Calculated properties

Compound, System, Theory, Remark, Result
ferroelectric orthorhombic ZrO2, Ir-for-Zr substitution, DFT (r2SCAN), the spin is unsure, "on-site magnetic moment of Ir in the +3 charge state, integrated over the PAW sphere 0.89 μ_B; on-site magnetic moment of Ir in the +2 charge state, integrated over the PAW sphere 1.52 μ_B; on-site magnetic moment of Ir in the +1 charge state, integrated over the PAW sphere 1.15 μ_B; on-site magnetic moment of Ir in the 0 charge state, integrated over the PAW sphere 0.68 μ_B"
Ti-site-substituted SrTiO3 in the perovskite structure (3 Hf per 8 f.u.), "single stress-free SQS cell, P1, axes a_pc ≤ b_pc ≤ c_pc", DFT-PBEsol, not checked against measurements; omits the quantum motion that keeps real SrTiO3 non-polar; includes local shifts around the defects, mean polar displacement Δ_Ti along a 0.081 angstrom; mean polar displacement Δ_Ti along b 0.082 angstrom; average c-axis polar displacement of titanium atoms 0.046 angstrom
gaseous Ta(NMe2)4, -, ωB97M-V//PBE0-D3(BJ), -, ground-state multiplicity 2
"amorphous Al2O3 with 7.2 OH per nm², carrying the product of Ru(dmbd)(CO)3 → Ru(dmbd)(CO)2* + CO", "reaction Ru(dmbd)(CO)2* + H2 → RuH(CO)2(dmbd·H)*, 1.11 nm² cell", r2SCAN+rVV10, not checked against measurements; a higher saddle may lie on the way; an unconfirmed saddle; one patch of a glass that a learned potential made; the slab has a lower form, activation energy from the adsorbed state 1.01 eV; apparent barrier (transition state vs. separated reactants) 0.91 eV
a-InGaZnO (In:Ga:Zn = 3:1:1), "O atom (bonded to 3 In and 1 Zn; 2.81 Å from the defect) at an O vacancy holding two H (charge 0; as two H on metals; the missing O was bonded to 2 In and 2 Zn; nearest metals Zn at 1.9 Å, In at 2.2 Å, Zn at 2.5 Å, In at 2.5 Å and Zn at 3.0 Å)", LAK on r2SCAN geometries, such values missed their lab check; a learned potential made the glass, electric quadrupole coupling constant C_Q of the O-17 nucleus 2.92 MHz
zinc-blende Si0.5Ge0.5, "Zn in an interstitial position, chemically ordered alloy, most stable configuration at every charge state", DD-r2SCAN, not checked against measurements, "principal value of the isotropic elastic dipole tensor, P, for q = +1 and E_F = E_VBM (positive = expansive) 7.2 eV"
S-phase Al2CuMg, -, hybrid DFT (HSE06), not checked against measurements, "(ρ₀λ)_a, constant mean free path 11.2 ×10⁻¹⁶ Ω m²; (ρ₀λ)_b, constant mean free path 16.0 ×10⁻¹⁶ Ω m²; c-axis ρ₀λ figure of merit in the constant-mean-free-path approximation 10.6 ×10⁻¹⁶ Ω m²; ρλ averaged over directions at constant λ 12.2 ×10⁻¹⁶ Ω m²"
organosilicate glass (SiCOH) with 25% of its bridges as Si-CH2-Si (Si32C16O48H32 model), "one NO molecule, at the minimum-energy site of one simulation cell, centre 2.93 Å from the closest atom of the guest-free glass, closest contact N···O = 2.76 Å", r2SCAN+rVV10, not checked against measurements; the glass is a bond-switching model; the search can miss sites where the gas takes an electron or reacts, "gas insertion energy E_ins (w.r.t. the free gas, negative for binding) -0.36 eV; solution-energy zero-point correction ΔE_ZPE 0.03 eV"
gaseous AlCl(PH3), name: chloro(phosphine)aluminium, ωB97M-V//ωB97X-D3(BJ), -, ground-state spin multiplicity (2S + 1) 1
gaseous P4⁺, "doublet, cation of: tetraphosphorus", ωB97X-D3(BJ), -, Hirshfeld charge q(P) per atom 0.25 e; Hirshfeld ρ_s per P atom 0.25
gas-phase ion-pair formation e⁻ + Zn(OH)(hfac) → Zn(hfac)⁺ + OH⁻ + e⁻, hfac: hexafluoroacetylacetonato, B2GP-PLYP-D3(BJ)//ωB97X-D3(BJ), not checked against measurements, minimum energy thermochemically required for the reaction at 0 K 10.21 eV
a-InGaZnO (In:Ga:Zn = 2:1:1), "Zn atom (neighbours O at 1.86, 1.87 and 1.89 Å; nearest metal Zn at 3.18 Å; 2.5 Å from the defect) at interstitial H (charge +1; as a hydroxyl; nearest metals Zn at 2.5 Å, In at 2.6 Å, In at 2.7 Å, In at 2.9 Å and In at 3.2 Å)", DFT (r2SCAN), such values missed their lab check; a learned potential made the glass, QCC C_Q for Zn-67 51.3 MHz; asymmetry η_Q of the quadrupole coupling tensor 0.11